| compound | case | method | remark | gallium 2p core-level binding energy minus its mean value in the film without defects [eV] |
|---|---|---|---|---|
| amorphous InGaZnO4 of low density (5.53 g/cm³) | Ga atom (neighbours O at 1.76, 1.82 and 1.94 Å; H at 1.72 Å; nearest metal Zn at 3.03 Å; 1.72 Å from the defect) at an O vacancy holding one H (charge +1; as H on metal; the missing O was bonded to 1 In and 2 Ga; nearest metals Ga at 1.8 Å, Ga at 1.8 Å, In at 2.2 Å, Zn at 3.4 Å and In at 3.4 Å) | r2SCAN ΔSCF | not checked against measurements; a learned potential made the glass; without the cell's charged background, about 0.2 eV higher per unit of positive charge | 0.69 |